compound & system & functional & remark & result \\
\hline
alpha-Al2O3 & Zn at the Al position (ZnAl), charge -1, atom: Al with 6 O at 1.90 to 1.92 Å, 2.7 Å from the defect & HSE06 ΔSCF on r2SCAN geometries & such values missed their lab check, which had only other elements & binding-energy shift of the Al 2p photoemission peak from its position in the defect-free material -0.64 eV \\
AlN & N-site vacancy (VN), charge -1, atom: Al with 3 N at 1.90 to 1.94 Å, 1.9 Å from the defect & r2SCAN ΔSCF & such values missed their lab check, which had only other elements; the ground state's spin is unsure & binding-energy shift of the Al 2p photoemission peak from its position in the defect-free material -1.32 eV; initial-state Al 2p binding-energy shift with respect to the pristine crystal -0.68 eV; final-state contribution to the Al 2p core-level shift relative to the perfect crystal -0.64 eV \\
amorphous Al2O3/amorphous SiO2 heterostructure & Al atom (bonded to 4 O at 1.70 to 1.85 Å; 4.4 Å from the defect's centre; 1.2 Å into the amorphous Al2O3 from the interface) at interstitial H (charge +1; 0.4 Å into the amorphous Al2O3 from the interface) in a stack & PBEsol ΔSCF on HSE06 geometries & atoms' shifts narrowly missed their lab check; one small model of the interface; the frozen core made Al's shifts 12% off in test molecules & Al 2p core-level shift with respect to the mean binding energy in the interior of a-Al2O3 without the defect 0.67 eV; initial-state component of the Al 2p binding-energy shift, referenced to the average peak position inside the pristine a-Al2O3 0.54 eV; Al 2p final-state shift, referenced to the mean peak position in the interior of the pristine amorphous Al2O3 0.13 eV \\